low-cristobalite SiO2 (101) facet carrying trimethylsilyloxy groups at 2.4/nm² and OH at 2.4/nm², C atom (in a molecule with no bond to the surface; bonded to 2 H, N and C; one of 8 alike) of intact adsorbed Hf(NEt2)4, coverage 0.61 per nm²; r²SCAN ΔSCF on r²SCAN+rVV10 geometries (remark: not checked against measurements; one of several forms of this termination); core-level C 1s binding-energy shift (relative to C bonded to 2 H, N and C in gaseous Hf(NEt2)4, a mean over 8 such atoms) -0.67 eV; initial-state part of the C 1s shift (relative to C bonded to 2 H, N and C in gaseous Hf(NEt2)4, a mean over 8 such atoms) -0.13 eV; final-state (screening) part of the C 1s shift (relative to C bonded to 2 H, N and C in gaseous Hf(NEt2)4, a mean over 8 such atoms) -0.54 eV
clean Cu2O(111) slab, C atom (in CH3; bonded to 3 H, and to O of the surface) of reacted GaMe3 (split into C2H6Ga (on O) and CH3O (with O from the slab, with no bond to the surface)), coverage 0.81 per nm²; PBEsol ΔSCF on r²SCAN+rVV10 geometries (remark: not checked against measurements; another termination may be more stable; the surface is metastable, as it has a lower form; includes a rearrangement of the slab; other products may be lower; less sure, as electrons probably drifted into a level that the hole pulls down); C 1s BE shift relative to C coordinated to 3 H and one Ga in trimethylgallium (TMG) vapor 1.36 eV